{"formula": "a-InGaZnO4 cooled at a rate of 3 × 10¹² K/s", "case": "O atom (bonded to 2 In, 1 Ga and 1 Zn at 1.95 to 2.37 Å), defect-free, melt-quenched sample 1", "xc": "DFT (r2SCAN)", "remark": "such values missed their lab check; a learned potential made the glass", "¹⁷O NMR quadrupolar coupling parameter C_Q [MHz]": 1.50, "ηQ": 0.74}